DFT results

crystal	functional	remark	energy required to break the bond at T = 0 K [eV]
gas-phase dissociation Ti(NEtMe) → Ti + NEtMe	B2GP-PLYP-D3(BJ)//ωB97X-D3(BJ)	not checked against measurements; a ground state's spin is unsure	2.72
reaction RhClBr<sub>2</sub>(g) → RhBr<sub>2</sub>(g) + Cl(g)	CCSD(T)//ωB97X-D3(BJ)	not checked against measurements; a ground state's spin is unsure	2.27